Relaxed structures from a DFT study of Al on Si's site at the perfect 60° dislocation in Si (Fd-3m)

They can include metastable forms and reference structures, such as a clean host or a free molecule. Learned potentials proposed many of the starting structures, and made any amorphous part.

The defect in the dipole's cell (AlSi575, charge -1), relaxed in r2SCAN:
576
Lattice="18.2425 -18.9558 -1.0481 21.6862 18.9558 0.6063 0 0 15.3992" pbc="T T T"
Si 23.824 -0.405 -0.182
Si 25.961 0.445 -0.193
Si 17.627 -2.763 -0.061
Si 19.82 -16.203 0.008
Si 22.106 -15.404 0.021
Si 22.26 -5.926 0.049
Si 15.478 -3.6 0.007
Si 22.107 -3.561 -0.034
Si 24.316 -2.741 -0.015
Si 15.48 -15.433 0.064
Si 15.635 -13.082 0.133
Si 22.273 -13.035 0.07
Si 17.841 -12.251 0.087
Si 24.547 -12.272 0.111
Si 17.889 -9.892 0.105
Si 24.593 -9.877 0.108
Si 20.1 -9.087 0.081
Si 13.5 -6.834 0.144
Si 20.049 -6.724 0.05
Si 26.843 -6.65 0.122
Si 15.641 -5.952 0.086
Si 29.095 -3.305 0.14
Si 11.299 -3.18 0.142
Si 13.54 -9.151 0.173
Si 26.849 -9.076 0.167
Si 29.096 -5.759 0.185
Si 11.341 -9.88 0.341
Si 31.538 -2.634 0.349
Si 10.894 -0.932 0.33
Si 32.227 -0.324 0.443
Si 9.127 -6.143 0.481
Si 38.792 -0.43 0.509
Si 34.502 0.399 0.513
Si 6.912 -6.783 0.603
Si 9.144 -3.857 0.586
Si 34.946 2.734 0.726
Si 4.997 -2.737 0.754
Si 30.792 3.844 0.895
Si 33.023 6.77 0.878
Si 5.439 -0.406 0.968
Si 7.713 0.312 1.038
Si 1.143 0.41 0.971
Si 30.808 6.129 1
Si 8.403 2.621 1.133
Si 28.596 9.866 1.14
Si 29.044 0.918 1.151
Si 28.637 3.166 1.339
Si 10.845 3.29 1.341
Si 10.845 5.744 1.296
Si 26.434 6.82 1.336
Si 13.093 9.063 1.314
Si 26.397 9.139 1.308
Si 24.311 13.088 1.348
Si 17.685 5.891 1.433
Si 24.291 5.94 1.395
Si 13.099 6.635 1.359
Si 19.9 6.646 1.437
Al 19.835 9.068 1.402
Si 15.351 9.858 1.373
Si 22.1 9.906 1.369
Si 22.119 12.246 1.393
Si 15.393 12.253 1.37
Si 17.67 13.012 1.411
Si 24.468 15.431 1.417
Si 15.615 2.709 1.495
Si 22.31 2.744 1.542
Si 17.815 3.535 1.514
Si 24.457 3.586 1.474
Si 17.829 15.381 1.46
Si 20.115 16.183 1.473
Si 13.973 -0.467 1.675
Si 20.54 -0.414 1.727
Si 16.11 0.377 1.663
Si 22.718 0.404 1.734
Si 27.184 -0.292 1.755
Si 18.755 -15.401 1.944
Si 18.757 -3.569 1.88
Si 25.545 -3.499 1.943
Si 14.374 -2.815 1.927
Si 20.941 -2.761 1.869
Si 16.519 -16.239 1.967
Si 18.928 -13.04 2.001
Si 21.166 -12.239 1.996
Si 21.218 -9.871 2.005
Si 16.795 -9.099 2.036
Si 23.456 -9.082 2.022
Si 16.738 -6.746 2.012
Si 23.42 -6.702 1.985
Si 18.922 -5.929 1.967
Si 25.654 -5.885 2.022
Si 12.362 -3.912 2.046
Si 27.785 -2.607 2
Si 14.575 -12.262 2.066
Si 14.611 -9.926 2.094
Si 27.973 -9.922 2.111
Si 30.23 -6.62 2.136
Si 12.434 -6.193 2.122
Si 32.52 -5.883 2.243
Si 10.237 -9.164 2.304
Si 32.638 -3.495 2.281
Si 34.987 -2.762 2.345
Si 31.167 0.714 2.264
Si 10.229 -6.864 2.366
Si 35.498 -0.431 2.434
Si 8.125 -2.951 2.547
Si 37.768 0.379 2.453
Si 5.864 -5.964 2.552
Si 5.939 -3.637 2.647
Si 33.954 3.616 2.668
Si 10.847 -0.899 2.776
Si 31.75 2.938 2.761
Si 34.054 5.945 2.773
Si 2.187 -0.4 2.897
Si 4.476 0.405 2.936
Si 8.569 -0.67 2.958
Si 4.952 2.742 2.994
Si 29.714 6.829 2.976
Si 29.699 9.131 3.036
Si 7.299 3.464 3.059
Si 7.42 5.855 3.093
Si 27.548 6.051 3.242
Si 9.709 6.597 3.197
Si 11.961 9.9 3.22
Si 25.323 9.932 3.24
Si 12.152 2.624 3.323
Si 14.294 5.879 3.305
Si 16.528 6.697 3.339
Si 23.182 6.734 3.316
Si 16.473 9.082 3.329
Si 23.154 9.093 3.286
Si 25.344 12.261 3.257
Si 21.009 13.021 3.325
Si 25.556 2.799 3.417
Si 14.398 3.494 3.383
Si 27.643 3.726 3.371
Si 21.008 5.887 3.363
Si 18.69 9.878 3.37
Si 18.76 12.23 3.353
Si 21.187 15.382 3.388
Si 23.43 16.219 3.37
Si 12.691 0.304 3.502
Si 18.994 2.746 3.459
Si 21.186 3.541 3.461
Si 17.223 -0.427 3.631
Si 19.385 0.4 3.623
Si 23.927 -0.393 3.683
Si 26.093 0.49 3.683
Si 22.11 -3.555 3.815
Si 17.635 -2.769 3.796
Si 24.326 -2.74 3.837
Si 19.82 -16.198 3.859
Si 15.464 -15.432 3.9
Si 22.102 -15.396 3.87
Si 22.271 -13.03 3.919
Si 17.839 -12.252 3.934
Si 20.1 -9.086 3.928
Si 20.05 -6.721 3.896
Si 15.64 -5.958 3.942
Si 22.263 -5.923 3.896
Si 15.489 -3.604 3.852
Si 11.222 -3 3.856
Si 15.629 -13.078 3.971
Si 24.544 -12.268 3.958
Si 17.888 -9.892 3.953
Si 24.591 -9.875 3.956
Si 26.846 -9.077 4.015
Si 13.513 -6.873 4.049
Si 26.839 -6.652 3.97
Si 29.089 -5.763 4.03
Si 29.079 -3.312 3.981
Si 13.544 -9.183 4.053
Si 11.339 -9.904 4.196
Si 31.504 -2.639 4.187
Si 32.057 -0.302 4.205
Si 9.138 -6.097 4.32
Si 34.401 0.411 4.322
Si 6.925 -6.756 4.445
Si 9.137 -3.798 4.412
Si 38.803 -0.432 4.365
Si 5.013 -2.749 4.62
Si 34.921 2.736 4.559
Si 33.013 6.744 4.735
Si 1.131 0.417 4.816
Si 30.8 3.785 4.77
Si 5.534 -0.425 4.857
Si 30.8 6.084 4.862
Si 7.879 0.288 4.975
Si 8.433 2.624 4.993
Si 28.612 9.891 4.99
Si 26.424 6.859 5.133
Si 26.41 9.171 5.135
Si 10.857 3.296 5.2
Si 10.848 5.747 5.15
Si 24.292 5.947 5.234
Si 13.098 6.636 5.21
Si 13.074 9.062 5.174
Si 15.323 9.857 5.231
Si 22.043 9.873 5.216
Si 22.094 12.235 5.243
Si 15.391 12.252 5.225
Si 24.305 13.061 5.208
Si 15.615 2.726 5.342
Si 28.715 2.986 5.325
Si 24.447 3.591 5.329
Si 17.677 5.912 5.281
Si 19.89 6.712 5.276
Si 19.821 9.082 5.261
Si 17.662 13.034 5.267
Si 17.827 15.393 5.32
Si 24.471 15.416 5.279
Si 20.115 16.184 5.322
Si 22.307 2.738 5.392
Si 17.83 3.543 5.364
Si 13.846 -0.503 5.497
Si 16.012 0.377 5.498
Si 20.552 -0.415 5.557
Si 22.72 0.401 5.556
Si 18.762 -3.573 5.734
Si 20.944 -2.762 5.719
Si 27.246 -0.319 5.678
Si 16.503 -16.233 5.81
Si 18.747 -15.403 5.793
Si 21.163 -12.242 5.847
Si 23.415 -6.706 5.836
Si 18.93 -5.931 5.818
Si 12.293 -3.739 5.81
Si 25.54 -3.509 5.796
Si 14.38 -2.812 5.764
Si 18.923 -13.043 5.851
Si 14.593 -12.275 5.921
Si 21.214 -9.874 5.855
Si 16.802 -9.096 5.886
Si 23.452 -9.086 5.872
Si 16.747 -6.742 5.862
Si 12.388 -6.064 5.939
Si 25.65 -5.892 5.874
Si 27.786 -2.638 5.858
Si 14.631 -9.95 5.954
Si 27.966 -9.918 5.963
Si 30.226 -6.613 5.985
Si 10.246 -9.145 6.147
Si 32.516 -5.87 6.088
Si 32.636 -3.477 6.123
Si 10.223 -6.842 6.206
Si 34.98 -2.745 6.192
Si 35.456 -0.411 6.248
Si 31.369 0.657 6.222
Si 37.748 0.386 6.284
Si 5.881 -5.959 6.407
Si 8.185 -2.951 6.42
Si 29.09 0.885 6.405
Si 5.981 -3.629 6.511
Si 33.998 3.626 6.531
Si 31.812 2.939 6.633
Si 34.072 5.952 6.628
Si 2.167 -0.396 6.727
Si 4.437 0.415 6.746
Si 4.95 2.746 6.835
Si 29.707 6.849 6.815
Si 8.77 -0.727 6.916
Si 7.297 3.478 6.9
Si 7.417 5.865 6.938
Si 29.709 9.149 6.88
Si 9.707 6.604 7.045
Si 27.573 3.894 7.136
Si 27.501 6.176 7.059
Si 23.138 9.087 7.138
Si 11.951 9.906 7.074
Si 25.326 9.91 7.086
Si 25.36 12.247 7.113
Si 12.154 2.593 7.181
Si 14.395 3.485 7.237
Si 14.284 5.871 7.157
Si 21.012 5.918 7.209
Si 16.52 6.688 7.193
Si 23.198 6.733 7.167
Si 16.478 9.069 7.157
Si 18.722 9.853 7.184
Si 18.766 12.224 7.184
Si 21.007 13.023 7.178
Si 21.179 15.383 7.236
Si 23.416 16.222 7.212
Si 18.998 2.749 7.311
Si 25.56 2.796 7.254
Si 21.183 3.556 7.3
Si 17.223 -0.418 7.446
Si 12.754 0.279 7.426
Si 23.825 -0.407 7.521
Si 19.399 0.401 7.453
Si 25.962 0.445 7.507
Si 17.629 -2.761 7.639
Si 19.819 -16.203 7.707
Si 22.105 -15.404 7.72
Si 20.049 -6.723 7.75
Si 22.26 -5.926 7.748
Si 15.48 -3.597 7.707
Si 22.107 -3.561 7.666
Si 24.316 -2.743 7.687
Si 15.48 -15.431 7.764
Si 15.635 -13.08 7.833
Si 22.271 -13.036 7.77
Si 17.841 -12.25 7.787
Si 24.545 -12.272 7.81
Si 17.89 -9.891 7.805
Si 24.587 -9.877 7.807
Si 20.1 -9.086 7.781
Si 13.502 -6.832 7.844
Si 26.84 -6.651 7.821
Si 15.643 -5.95 7.786
Si 29.093 -3.303 7.839
Si 11.299 -3.179 7.842
Si 13.545 -9.15 7.873
Si 26.84 -9.077 7.866
Si 29.093 -5.758 7.885
Si 11.348 -9.88 8.041
Si 31.534 -2.631 8.048
Si 10.894 -0.931 8.03
Si 32.227 -0.321 8.143
Si 9.128 -6.142 8.181
Si 38.791 -0.426 8.209
Si 34.5 0.409 8.213
Si 6.913 -6.784 8.303
Si 9.144 -3.857 8.286
Si 34.945 2.741 8.426
Si 4.988 -2.749 8.454
Si 30.794 3.843 8.594
Si 33.025 6.77 8.578
Si 5.433 -0.413 8.667
Si 7.709 0.309 8.737
Si 1.143 0.41 8.671
Si 30.81 6.128 8.699
Si 29.045 0.917 8.85
Si 8.4 2.618 8.832
Si 28.598 9.866 8.839
Si 28.639 3.165 9.039
Si 10.843 3.289 9.041
Si 10.842 5.743 8.995
Si 26.436 6.819 9.036
Si 13.084 9.061 9.013
Si 26.397 9.138 9.007
Si 24.3 13.065 9.047
Si 17.678 5.915 9.132
Si 24.293 5.94 9.094
Si 13.095 6.634 9.059
Si 19.891 6.711 9.131
Si 19.833 9.075 9.1
Si 15.342 9.86 9.073
Si 22.048 9.875 9.074
Si 22.093 12.235 9.093
Si 15.389 12.257 9.07
Si 17.665 13.021 9.111
Si 24.455 15.417 9.116
Si 15.626 2.727 9.195
Si 22.31 2.749 9.242
Si 17.834 3.549 9.215
Si 24.459 3.586 9.174
Si 17.827 15.391 9.16
Si 20.115 16.187 9.173
Si 13.978 -0.457 9.374
Si 20.541 -0.413 9.427
Si 16.116 0.389 9.363
Si 22.718 0.406 9.435
Si 27.184 -0.293 9.455
Si 18.755 -15.4 9.644
Si 18.758 -3.568 9.58
Si 25.545 -3.502 9.643
Si 14.378 -2.807 9.626
Si 20.942 -2.76 9.569
Si 16.518 -16.237 9.667
Si 18.927 -13.04 9.7
Si 21.166 -12.239 9.696
Si 21.217 -9.871 9.706
Si 16.796 -9.098 9.736
Si 23.454 -9.082 9.723
Si 16.739 -6.744 9.712
Si 23.419 -6.702 9.685
Si 18.923 -5.928 9.667
Si 25.654 -5.886 9.723
Si 12.366 -3.906 9.746
Si 27.784 -2.607 9.7
Si 14.575 -12.261 9.766
Si 14.613 -9.925 9.795
Si 27.966 -9.923 9.807
Si 30.226 -6.619 9.833
Si 12.437 -6.189 9.821
Si 32.517 -5.88 9.942
Si 10.242 -9.162 10.002
Si 32.636 -3.492 9.979
Si 34.982 -2.751 10.041
Si 31.168 0.714 9.965
Si 10.232 -6.862 10.065
Si 35.496 -0.423 10.131
Si 8.124 -2.952 10.246
Si 37.768 0.382 10.153
Si 5.863 -5.964 10.251
Si 5.938 -3.638 10.347
Si 33.954 3.618 10.37
Si 10.847 -0.898 10.475
Si 31.75 2.938 10.461
Si 34.055 5.947 10.474
Si 2.187 -0.401 10.596
Si 4.476 0.403 10.635
Si 8.569 -0.67 10.658
Si 4.951 2.741 10.693
Si 29.716 6.828 10.674
Si 29.705 9.131 10.731
Si 7.297 3.463 10.759
Si 7.418 5.854 10.792
Si 27.549 6.05 10.942
Si 9.707 6.597 10.896
Si 11.95 9.901 10.915
Si 25.308 9.934 10.927
Si 12.152 2.625 11.022
Si 14.288 5.879 11.006
Si 16.524 6.693 11.046
Si 23.189 6.73 11.02
Si 16.481 9.075 11.009
Si 23.133 9.085 10.998
Si 18.725 9.856 11.017
Si 18.769 12.228 11.035
Si 25.343 12.261 10.959
Si 21.012 13.025 11.031
Si 25.558 2.798 11.117
Si 14.399 3.496 11.084
Si 21.178 3.559 11.147
Si 27.645 3.725 11.07
Si 21.004 5.919 11.068
Si 21.186 15.387 11.088
Si 23.431 16.217 11.071
Si 12.691 0.306 11.202
Si 18.995 2.75 11.163
Si 17.224 -0.423 11.33
Si 19.387 0.402 11.323
Si 23.93 -0.397 11.379
Si 26.093 0.489 11.383
Si 22.11 -3.555 11.515
Si 17.636 -2.766 11.495
Si 24.327 -2.743 11.536
Si 19.82 -16.198 11.558
Si 15.464 -15.432 11.6
Si 22.102 -15.396 11.569
Si 22.271 -13.03 11.618
Si 17.839 -12.253 11.634
Si 20.1 -9.086 11.629
Si 20.05 -6.721 11.596
Si 15.641 -5.957 11.641
Si 22.263 -5.923 11.596
Si 15.49 -3.602 11.551
Si 11.222 -2.998 11.555
Si 15.629 -13.078 11.671
Si 24.544 -12.268 11.658
Si 17.889 -9.892 11.654
Si 24.591 -9.875 11.656
Si 26.847 -9.078 11.715
Si 13.513 -6.872 11.748
Si 26.839 -6.653 11.67
Si 29.089 -5.763 11.731
Si 29.08 -3.312 11.68
Si 13.544 -9.183 11.753
Si 11.338 -9.904 11.897
Si 31.504 -2.639 11.888
Si 32.057 -0.302 11.905
Si 9.138 -6.096 12.018
Si 34.401 0.411 12.023
Si 6.925 -6.756 12.144
Si 9.137 -3.798 12.11
Si 38.803 -0.432 12.063
Si 5.013 -2.749 12.321
Si 34.921 2.736 12.26
Si 33.013 6.744 12.436
Si 1.131 0.417 12.515
Si 30.8 3.785 12.47
Si 5.534 -0.424 12.557
Si 30.8 6.084 12.562
Si 7.878 0.288 12.674
Si 8.433 2.624 12.692
Si 28.611 9.891 12.677
Si 10.848 5.747 12.849
Si 26.424 6.859 12.83
Si 26.41 9.17 12.82
Si 10.857 3.296 12.899
Si 24.292 5.947 12.944
Si 13.098 6.636 12.911
Si 13.074 9.062 12.855
Si 19.821 9.081 12.943
Si 15.322 9.857 12.918
Si 22.044 9.873 12.934
Si 22.094 12.235 12.949
Si 15.391 12.253 12.92
Si 24.305 13.061 12.91
Si 15.615 2.726 13.043
Si 28.715 2.986 13.025
Si 24.447 3.59 13.028
Si 17.677 5.912 12.987
Si 19.89 6.712 12.992
Si 17.662 13.033 12.958
Si 17.827 15.393 13.002
Si 24.47 15.416 12.981
Si 20.115 16.184 13.022
Si 22.307 2.738 13.078
Si 17.83 3.544 13.067
Si 13.846 -0.503 13.197
Si 16.012 0.377 13.198
Si 22.72 0.4 13.245
Si 20.553 -0.415 13.258
Si 18.762 -3.573 13.433
Si 20.944 -2.762 13.419
Si 27.247 -0.32 13.378
Si 16.504 -16.235 13.51
Si 18.747 -15.404 13.493
Si 21.164 -12.243 13.547
Si 23.416 -6.706 13.536
Si 18.93 -5.931 13.518
Si 12.293 -3.739 13.509
Si 25.542 -3.51 13.496
Si 14.379 -2.812 13.464
Si 18.923 -13.044 13.551
Si 14.593 -12.276 13.622
Si 21.215 -9.874 13.556
Si 16.801 -9.097 13.586
Si 23.454 -9.087 13.573
Si 16.747 -6.742 13.562
Si 12.387 -6.064 13.638
Si 25.651 -5.893 13.575
Si 27.788 -2.639 13.559
Si 14.629 -9.95 13.654
Si 27.974 -9.917 13.66
Si 30.23 -6.614 13.683
Si 10.24 -9.145 13.845
Si 32.519 -5.872 13.788
Si 32.638 -3.48 13.821
Si 10.221 -6.842 13.905
Si 34.985 -2.756 13.888
Si 35.459 -0.419 13.945
Si 31.369 0.656 13.922
Si 37.748 0.383 13.984
Si 5.882 -5.958 14.105
Si 8.187 -2.951 14.119
Si 29.09 0.885 14.105
Si 5.984 -3.628 14.211
Si 33.998 3.624 14.233
Si 31.811 2.938 14.334
Si 34.072 5.95 14.329
Si 2.167 -0.396 14.426
Si 4.437 0.417 14.445
Si 4.951 2.747 14.534
Si 29.706 6.85 14.514
Si 8.771 -0.727 14.615
Si 7.299 3.479 14.599
Si 7.419 5.865 14.637
Si 29.702 9.15 14.576
Si 9.709 6.604 14.745
Si 27.571 3.894 14.834
Si 27.5 6.177 14.759
Si 16.468 9.077 14.836
Si 23.163 9.095 14.847
Si 11.962 9.905 14.77
Si 18.685 9.87 14.832
Si 25.342 9.908 14.772
Si 25.363 12.248 14.815
Si 12.153 2.592 14.879
Si 14.393 3.483 14.937
Si 14.29 5.871 14.858
Si 21.015 5.89 14.917
Si 16.523 6.693 14.9
Si 23.191 6.736 14.871
Si 18.757 12.223 14.867
Si 21.004 13.018 14.884
Si 21.178 15.378 14.935
Si 23.415 16.223 14.913
Si 18.998 2.747 15.014
Si 25.559 2.795 14.955
Si 21.19 3.54 14.987
Si 17.222 -0.422 15.145
Si 12.754 0.277 15.126
Si 19.397 0.399 15.153
